DFT results

Compound, Symmetry, Case, Theory, Result
Ge2ZrF8, C2/m, +0.5% axial strain in the [010] direction, r2SCAN+rVV10, length of lattice vector a 9.179 Å; lattice parameter b 7.285 Å; lattice parameter c 5.054 Å; density 3.944 g/cm³; mean nearest-neighbour (NN) spacing 1.962 Å; d_min(Zr–first shell) 2.017 Å
CoMnF6, R-3, -, CHGNet 0.3.0 (machine-learned potential), minimum optical phonon frequency ω_min at the Γ point (imaginary modes negative) 105.6 1/cm
C18H10Se2, P2_1/c, -, r2SCAN+D3(BJ), enthalpy of formation 0.0 eV/atom
BaSbTe2F, P2_1/c, cell parameters taken from BaSbSe2F, optB88-vdW, calculated bandgap energy 0.0 eV
ordered ScTe0.5S0.5, R3m, +2% equibiaxial strain in (10-10), PET-OMat-S (machine-learned potential), V/N 22 Å³/atom
Bi3SbSTe5, R3m, -, r2SCAN+D3(BJ), me* 0.20 m_e
HfZr2SSe5, P3m1, -, TASK, me* 0.60 m_e
Cu2HfS2Se, C2/m, -, r2SCAN, hole effective mass (harmonic mean over directions) 0.498 m_e